Simulation summary

We ran revTPSS on TiSiO4 (space group P2, monoclinic) ((001) plane strained biaxially by +3.6%) (remark: doubtful) and found that its hole mass (harmonic mean over directions) is 1.964 m_e.